Simulation summary

- low-density a-InGaZnO4 (ρ = 5.53 g/cm³), defect-free: LAK ΔSCF on r2SCAN geometries (remark: such values missed their lab check; a learned potential made the glass) change in the mean binding-energy difference O 1s less In 3d (relative to crystalline In2O3, highest of 8 quenched samples) 0.29 eV, 1σ spread of the change in the mean binding energy difference (O 1s − In 3d) across 8 quenched samples 0.10 eV, change in the mean binding-energy difference O 1s less Zn 2p (relative to crystalline ZnO, mean over 8 quenched samples) -0.28 eV, change in the mean binding-energy difference O 1s less Zn 2p (relative to crystalline ZnO, lowest of 8 quenched samples) -0.43 eV, change in the mean binding-energy difference O 1s less Zn 2p (relative to crystalline ZnO, highest of 8 quenched samples) -0.09 eV, 1σ spread of the change in the mean binding energy difference (O 1s − Zn 2p) across 8 quenched samples 0.11 eV
- non-crystalline In–Ga–Zn oxide with [In]:[Ga]:[Zn] = 1:3:2, defect-free, quenched sample 5: r2SCAN ΔSCF (remark: such values missed their lab check; a learned potential made the glass) change in the average core-level separation Eb(O 1s) − Eb(In 3d) compared with the In2O3 crystal 0.26 eV, shift in the mean binding-energy separation (O 1s minus Ga 2p) with respect to crystalline β-Ga2O3 -0.21 eV, change in the average core-level separation Eb(O 1s) − Eb(Zn 2p) compared with the ZnO crystal -0.27 eV